Formula; Space group; System; Method; Remark; Result
Ca₃SnSe₄; Pm3̄m, #221; -; PET-OMAD-S (machine-learned potential); doubtful: the cell and its end members may not have kept one structure; ΔH_mix relative to SnSe (Fm3̄m) and CaSe (Fm3̄m) 0.510 meV/atom
ordered Hf₀.₅Zr₀.₅Rh₃; P4/mmm, #123; -; PET-OMat-S (machine-learned potential); -; "C44 142.3 GPa; Poisson's ratio (Voigt–Reuss–Hill average) 0.285; polycrystalline longitudinal elastic wave velocity v_l 5.498 km/s; S-wave velocity of the polycrystalline material 3.015 km/s; Debye characteristic temperature from elastic data 402.8 K"
V2Sn; I4/mmm; +2% biaxial strain in the (100) plane; GAM; -; lowest Γ-point phonon frequency excluding acoustic modes (imaginary reported as negative) 186.2 cm⁻¹
TiNbRu₃Ag; Amm2, #38; -; optB88-vdW; -; density of electronic states g(E) within roughly 0.2 eV on either side of the Fermi level 0.640 states/eV per atom
ZrNbSi2; P21/m; -; MS-PBEl; -; volume per atom 16 A^3/atom
CsNa₂Sc₃Se₆; Cm, #8; -; HSE06 hybrid DFT; -; computed band gap 2.4 eV
Hf₄CN; Cmmm, #65; -; HSE06 hybrid DFT; -; "density of electronic states g(E) within roughly 0.2 eV on either side of the Fermi level 0.321 states/eV per atom; Hill-averaged shear modulus G_H 117.2 GPa; modulus of elasticity (Hill average) 293.2 GPa; Poisson's ratio (Voigt–Reuss–Hill average) 0.251; polycrystalline longitudinal elastic wave velocity v_l 5.222 km/s; S-wave velocity of the polycrystalline material 3.011 km/s"
La₂Cu; R3̄m, #166; -; PET-OMat-S (machine-learned potential); without LO-TO splitting; ω_max(Γ) 137 cm⁻¹